First-principles data

Crystal, Symmetry, Case, Theory, Remark, Result
amorphous In-Ga-Zn-O (In:Ga:Zn = 1:4:1), -, "O atom (bonded to 1 In and 2 Ga; to 2 In and 2 Ga without the defect; 2.52 Å from the defect) at an O vacancy (charge +2; the missing O was bonded to 3 Ga; nearest metals Ga at 2.3 Å, Ga at 2.3 Å, Ga at 2.9 Å, Zn at 3.0 Å and Ga at 3.0 Å)", DFT-r2SCAN, such values missed their lab check; a learned potential made the glass; includes a lasting rearrangement of the glass, ¹⁷O quadrupole coupling C_Q (eQV_zz/h) 4.46 MHz; η_Q 0.36
hydroxyl-terminated alpha-Al2O3(0001) with 5.1 terminal and 5.1 bridging OH groups per square nanometer, -, "Zr atom (in C9H17N2Zr; bonded to 2 N and 5 C, and to O of the surface) of the adsorbed product of the step O-H* + ZrCp(NMe2)3 → O-Zr(C5H5)(NMe2)2* + HNMe2, coverage 0.73 per nm²", r2SCAN ΔSCF on r2SCAN+rVV10 geometries, not checked against measurements; the product may have lower forms; less sure for a transition metal in a compound, Zr 3d5/2 chemical shift relative to Zr bonded to 3 N and 5 C in gaseous cyclopentadienyltris(dimethylamido)zirconium 1.43 eV; initial-state part of the Zr 3d5/2 shift (relative to Zr bonded to 3 N and 5 C in gaseous ZrCp(NMe2)3) 1.96 eV; final-state (screening) part of the Zr 3d5/2 shift (relative to Zr bonded to 3 N and 5 C in gaseous ZrCp(NMe2)3) -0.53 eV
isolated neutral Lu–Lu atom pair, -, "lowest electronic state found, spin-unrestricted", scalar-relativistic CCSD(T), unlike r2SCAN's, number of spin-up minus spin-down electrons with the atoms 1.2 Å apart 0.00; number of spin-up minus spin-down electrons with the atoms 1.8 Å apart 0.00; number of spin-up minus spin-down electrons with the atoms 2.2 Å apart 2
reaction (CH3)2NNH2* → N(CH3)2* + NH2* on Ir(111) precovered with 2.5 Me-amd per nm², -, "1.61 nm² cell, Me-amd: N,N'-dimethylacetamidinate", harmonic transition-state theory on r2SCAN+rVV10//rev-vdW-DF2, "the same calculation in rev-vdW-DF2 missed its lab check on clean surfaces' barriers; may be too fast, as any rise to the separated fragments isn't counted", log10 of the rate constant of the forward reaction in s⁻¹ at 200 °C 11.0; log10 of the rate constant of the forward reaction in s⁻¹ at 300 °C 11.3; log10 of the rate constant of the forward reaction in s⁻¹ at 400 °C 11.5
β-Si3N4(0001) with F and NH coverages of 6.0 and 6.0 nm⁻², -, "etch step (*N)SiF3 + HF(g) + HF(g) → *NH + HF(g) + SiF4(g) (HF breaking the last Si-N back bond, with a second HF as the proton's relay; once the site has reacted with 2 HF), 1.50 nm² cell", r2SCAN+rVV10, -, length of the new nitrogen–hydrogen bond in the reaction product 1.01 Å
amorphous indium-gallium oxide (2:1 In:Ga), -, "In atom (bonded to 5 O; 2.84 Å from the defect) at interstitial H (charge +1; as a hydroxyl; nearest metals Ga at 2.5 Å, In at 2.7 Å, In at 2.8 Å, Ga at 3.1 Å and In at 3.1 Å)", LAK on r2SCAN geometries, "such values missed their lab check, which had only other elements; a learned potential made the glass; includes a lasting rearrangement of the glass", ¹¹⁵In NMR quadrupolar coupling parameter C_Q -219 MHz
amorphous ZrF4, -, "reaction Zr* + 4 F* + 3 Zn(C2H5)2(g) → Zr vacancy + ZrF(C2H5)3(g) + 3 ZnF(C2H5)(g) at a top Zr atom (originally bonded to 6 F), 1.39 nm² cell", rev-vdW-DF2//r2SCAN+rVV10, r2SCAN+rVV10 missed its lab check on which materials etch; one site of one small amorphous model, energy change of the overall reaction per etched atom 6.05 eV
OH-terminated α-cristobalite SiO2(101) with 4.9 single Si-OH groups per nm², -, "band of the Si-O stretch of OH bonded to Si (mixed with the motion of the slab's own bonds; 2 modes per cell) at the reacting site before the step O-HfI3* + H → O-HfI2* + HI (earlier: HfI4 binds at O-H and loses I as HI), 1.6 nm² cell", r2SCAN+rVV10, not checked against measurements, IR intensity per cell with the field normal to the surface 34 km/mol
CH3O adsorbed on a (0001) ruthenium surface already carrying 2.5 acetylacetonate groups per square nanometer, -, "1.59 nm² cell, acac: acetylacetonate", rev-vdW-DF2, -, q_Bader(ads) -0.53 e; ΔWF on adsorption -0.14 eV; highest harmonic wavenumber of the adsorbate 2962 1/cm
wurtzite AlN, P63mc, "Hf on Al's site next to a vacancy of Al, charge 0, spin 1, about Cs symmetry, nucleus: N with 4 Al at 1.89 to 1.90 Å, 2.9 Å from the atom with the most spin, mean of 2 alike", DFT-HSE06, -, isotropic ¹⁴N hfcc 2.02 MHz; ¹⁴N dipolar HFCC A_dip (A∥ = A_iso + 2A_dip) 1.11 MHz; ¹⁴N quadrupole coupling constant e²qQ/h 0.03 MHz; net unpaired spin inside the atomic Voronoi polyhedron 0.037 electrons; PAW-sphere s spin population of the atom 0.002 electrons; spin-up minus spin-down p occupation in the atom's PAW sphere 0.028 electrons
cubic CdTe, -, Mo interstitial defect (Mo_i), DD-RSH-CAM, a lower state may be missing; a charge may not be stable; a further charge may be stable; this method missed its lab check, most positive stable charge state 3 e
amorphous indium-zinc oxide (2:1 In:Zn), -, "O atom (bonded to 3 In at 2.05 to 2.16 Å), defect-free, quenched sample 8", LAK on r2SCAN geometries, such values missed their lab check; a learned potential made the glass, ¹⁷O quadrupole coupling C_Q (eQV_zz/h) 5.49 MHz